Ir2NiMn3Hf6 (space group Immm, #71)
functional: MACE-MPA-0 (machine-learned potential)
bulk modulus: 162 GPa